Calculated properties

GGA-PBEsol gives a (110)-oriented surface of B3 aluminium antimonide (17.4 Å thick) an electron affinity χ of 4.27 eV. Experiment gives it an electron affinity of 3.6 eV (single crystal, (110) face, 300 K). r²SCAN predicts that a (110)-oriented surface of zinc-blende aluminium arsenide (8.1 Å thick) has an electron affinity χ of 4.18 eV. When AlAs (F-43m) is measured, the electron affinity is 3.5 eV (approximate value). GGA-PBE gives a (10-10)-oriented surface of hexagonal GaVC2 (P63mc) (8.6 Å thick) an electron affinity χ of 3.60 eV. HSE06@PBE predicts that an atomically thin sheet of orthorhombic Sn2SSe (Amm2) (2 monolayers) (remark: doubtful) has an electron affinity χ of 3.21 eV. revPBE gives the (010) surface of beta-Ag2Te (P21/c) (6.6 Å film) an electron affinity χ of 4.05 eV. revPBE predicts that the (100) surface of NaCuSe (P4/nmm) (6.0 Å film) has an electron affinity χ of 2.92 eV. GGA-PBE gives the (010) surface of ZrTiO4 (Pc) (15.0 Å film) an electron affinity χ of 4.33 eV. DFT-LDA gives an atomically thin sheet of hexagonal boron monophosphide (BP) (P63/mmc) (2 monolayers) an electron affinity χ of 5.08 eV. r²SCAN+D3(BJ) gives a neutral tellurium vacancy (next to 3 Bi and 3 Sb) in a sheet of BiSbTe3 (simulation box of 35 atoms) an electron affinity χ of 4.24 eV. PBE+D3(BJ) gives a sheet of GaSe (P-6m2) (3 layers) an electron affinity χ of 4.06 eV. In the lab, GaSe (phase not stated) shows an electron affinity of 3.35 eV. GGA-PBE predicts that the (110) surface of NaFeF3 (Cmcm) (9.0 Å film) has an electron affinity χ of 3.78 eV. BLYP predicts that a (11-20)-oriented surface of rhombohedral GeSi3 (R3m) (7.8 Å thick hydrogen-passivated film) has an electron affinity χ of 3.08 eV. LDA+SOC gives the (100) surface of Te2Se (C2) (14.4 Å film) an electron affinity χ of 4.41 eV. GGA-PBE predicts that a (11-20)-oriented surface of trigonal Al3P2As (P3m1) (5.9 Å thick) has an electron affinity χ of 5.14 eV. GGA-PBEsol predicts that the (10-10) surface of Mg2ZnO3 (P-3m1) (5.2 Å film) has an electron affinity χ of 4.27 eV. HSEsol predicts that a (100)-oriented surface of monoclinic LiCuO2 (C2/m) (10.0 Å thick) (remark: doubtful: the step to a band edge, which was taken from another method's bands, may not hold here) has an electron affinity χ of 5.52 eV.